Simulation summary

According to r2SCAN, Ti6WO12 (R-3) has a frequency of the lowest Γ-point optical mode (negative values denote imaginary frequencies) of 111.4 cm^-1.

According to r2SCAN, SnCd5S2Te4 (Cm) (on the lattice of SnGe5S2Te4) has a frequency of the lowest Γ-point optical mode (negative values denote imaginary frequencies) of 21.67 cm^-1.